| crystal | space group | case | functional | remark | result | experiment |
|---|---|---|---|---|---|---|
| CaMg6Cu6 | P6/mmm, No. 191 | neutral Ca antisite on the Mg site (14-fold site), cell size N_atoms = 39 | DFT-r2SCAN | - | N(E) within ~0.4 eV of EF 0.396 states/eV per atom | - |
| Fe5Co2Ni5 | C2/m, No. 12 | - | BEEF-vdW | doubtful: it includes the strain energy of another functional's geometry | formation energy from the elements 0.0 eV atom⁻¹ | - |
| rock-salt MgSe | Fm-3m | Nb substituting for Mg, 1 in 16 | HSEsol | - | calculated largest spacing between adjacent energy levels near the Fermi level 1.241 eV; calculated E_LUMO − E_HOMO 1.170 eV; total spin magnetic moment of the cell 3 μB; max. atomic spin moment ms 2.039 μB | undoped MgSe (zinc blende, F-43m): band gap = 4.05 eV (300 K) |
| CaCu6As2 | P4/mmm, No. 123 | neutral As monovacancy, 36-atom supercell, elemental reference states | optPBE-vdW | doubtful: it includes the strain energy of another functional's geometry | energy of formation 0.8 eV | - |
| LaZr8 | I4/mmm, No. 139 | (001) surface plane, film thickness 9.0 Å | DFT-r2SCAN | doubtful | N(E) within ~0.2 eV of EF 1.693 states/eV per atom | - |
| Mn2Fe4Co | R3m, No. 160 | (11-20) surface plane, film thickness 3.6 Å | DFT-r2SCAN | - | calculated band gap 0.0 eV | - |
| Hf2Ta3Si4 | P2_1/c, No. 14 | (010) surface plane, film thickness 10.2 Å | HISS | - | workfunction 3.7 eV | - |
| Zr2CrZn | P4/mmm, No. 123 | (110) surface plane, film thickness 9.2 Å | DFT-r2SCAN | - | workfunction 4.1 eV | - |
| Ba2Mg6Ga3 | P31m, No. 157 | neutral Ga monovacancy, 33-atom supercell, elemental reference states | PET-OMAD-S (machine-learned potential) | - | energy of formation 0.9 eV | - |
| Sb4Te3 | R-3m | Ca substituting for Sb (6-fold site), 1 in 16 | DFT-r2SCAN | - | ΔE_sub -3.3 eV | - |
| Zr4IrRhCo2 | Amm2 | - | DFT-r2SCAN | - | D_calc 9.336 g/cm3; mean nearest-neighbour (NN) spacing 2.708 angstrom; cell length a 4.259 angstrom; lattice parameter b 3.324 angstrom; c-axis length 19.55 angstrom; average distance between Ir and its 11 nearest neighbours 2.902 angstrom | - |
| Ag2HgGeS3Se | Cm, No. 8 | (010) surface plane, film thickness 4.0 Å | DFT-HSE06 | - | mean nearest-neighbour (NN) spacing 2.272 angstrom; height difference between the highest and lowest nuclei in the film 3.909 angstrom; shortest nearest-neighbor distance 2.122 angstrom | - |
| VP2O7 | P2_1, No. 4 | - | DFT-HSE06 | - | calculated E_LUMO − E_HOMO 2.789 eV; max. atomic spin moment ms 0.857 μB | - |
| ZnN6 | P1, No. 1 | Ag substitutional on Zn, 1 in every 4 substituted | SCAN | - | total spin magnetic moment of the cell 1 μB; max. atomic spin moment ms 0.325 μB | - |
| AlGa4N3As2 | P1 | - | DFT-r2SCAN | - | excess enthalpy over a mechanical mixture of C2 Ga5N3As2 and C2 Al5N3As2 9.986 meV/atom | - |
| Nb2W3Mo2 | R-3m, No. 166 | neutral W antisite on the Nb site, cell size N_atoms = 28 | DFT-PBEsol | - | N(E) within ~0.4 eV of EF 0.459 states/eV per atom | - |
| BiSb3S2Se4 | Pm, No. 6 | - | r²SCAN+D3(BJ) | - | D_calc 5.841 g/cm3; mean nearest-neighbour (NN) spacing 2.685 angstrom; cell length a 7.110 angstrom; lattice parameter b 3.983 angstrom; c-axis length 9.863 angstrom; angle between the a and c axes of the conventional cell 103.8 deg | - |
| La7NdRh2Ag6 | Fmm2 | - | HISS | - | calculated band gap 0.0 eV | - |
| Y3FeAg | P2_1/m, No. 11 | - | DFT-r2SCAN | - | calculated band gap 0.0 eV | - |
| La4NiPt5Mn2Si8 | Fmm2 | - | DFT-PBEsol | - | V/N 17 Å3/atom | - |
| CrRh | Cmmm, No. 65 | - | DFT-PBEsol | - | N(E) within ~0.2 eV of EF 1.021 states/eV per atom; mean magnitude of the group velocity on the Fermi surface 2.740 10⁵ m/s; VRH shear modulus G 80.80 GPa; modulus of elasticity (Hill average) 221.3 GPa; VRH Poisson's ratio 0.369; aggregate compressional wave velocity VP 6.144 km s⁻¹ | - |
| EuCoO3 | Pnma, No. 62 | - | DFT-HSE06 | - | magnetic moment per atom 1.2 μB per atom | - |
| ordered MoVS1.5Te2.5 | P3m1, No. 156 | Nb substitutional on Mo (site 1 of 2), 1 in every 6 substituted | rVV10 | - | N(E) within ~0.4 eV of EF 0.469 states/eV per atom; spin polarization around the Fermi energy -10.15 %; total spin magnetic moment of the cell 5.212 μB; max. atomic spin moment ms 0.937 μB | - |
| ordered Hf0.5Ti0.5S2 | P2_1, No. 4 | (100) surface plane, film thickness 11.6 Å | DFT-r2SCAN | - | E_surf 0.5 J m-2 | - |
| SrHgAs2O7 | P-1 | S substituting for O (site 3 of 7), 3.57% S | r²SCAN0+SOC | - | calculated largest spacing between adjacent energy levels near the Fermi level 3.739 eV; calculated E_LUMO − E_HOMO 3.739 eV | - |
| MoCrC | P3m1 | neutral Cr-on-Mo antisite, 27-atom cell, from the pure elements | DFT (LDA) | doubtful: it includes the strain energy of another functional's geometry | energy of formation 0.3 eV | - |
| Pd4Au5 | - | slab cut parallel to the (100) plane, ≈8-Å-thick layer, film plane {110} in the underlying cubic frame, outermost Au exchanged for Cu | DFT-r2SCAN | - | workfunction 4.7 eV | - |
| Ti4Cu3Al | P4mm | neutral Ti vacancy (site 4 of 4), 32-atom cell | DFT-r2SCAN | - | N(E) within ~0.4 eV of EF 0.585 states/eV per atom | - |
| SrYIr4 | F-43m, No. 216 | - | DFT-r2SCAN | - | cell length a 7.613 angstrom | - |
| Cu3Si2 | R-3m | (0001) surface, 9.8 Å film | N12 | - | calculated band gap 0.0 eV | - |
| SrGaSi | P-6m2 | (11-20) surface, 22.9 Å film | r²SCAN+rVV10 | - | workfunction 3.8 eV | - |
| ScZrCu10 | Pmmm | - | HISS | - | N(E) within ~0.4 eV of EF 0.451 states/eV per atom | - |